DFT results

formula  space group  method  volume per atom [Å^3/atom]
orthorhombic FeGe2 (iron digermanide)  Fmmm  SevenNet-0 (machine-learned potential)  14.5